Calculated properties

| compound | space group | experiment | functional | energy of formation [eV/atom] |
|---|---|---|---|---|
| Y6As5 | C2/m | - | PBEsol | -1.44 |
| BaFe2O4 | P63 | - | r²SCAN | -2.17 |
| BMgNi3 | Pm-3m, cubic | - | r²SCAN | -0.23 |
| Ag5Al2 | C2/c, monoclinic | - | r²SCAN | -0.04 |
| NiPSc | Pnma, orthorhombic | - | r²SCAN | -1.28 |
| ordered ScMg0.5Zn1.5 | P4/mmm, tetragonal | - | r²SCAN | -0.31 |
| wurtzite cadmium telluride | P6_3mc, hexagonal | CdTe (F-43m): formation enthalpy = -23 kcal/mol | r²SCAN+rVV10 | -0.52 |
| stillwellite-type calcium borophosphate | - | - | r²SCAN | -2.87 |
| LaNb3O9 | C2/m, monoclinic | - | HSE06 | -2.97 |
| BaBiPt2Sn | P2_1/m, monoclinic | - | r²SCAN | -0.79 |
| CuInMg2Se4 | Pmn2_1, orthorhombic | - | r²SCAN+rVV10 | -0.97 |
| Sc2Se2Te | Immm, orthorhombic | - | r²SCAN | -1.77 |
| Sr4Al6O12S | I-43m | - | r²SCAN | -3.24 |
| GeHfMn | P-62m, hexagonal | - | r²SCAN | -0.64 |
| AuLi3Tl2 | P3m1, trigonal | - | r²SCAN | -0.28 |
| SbSc4Te3 | P6_3/mmc, hexagonal | - | r²SCAN+D4 | -1.33 |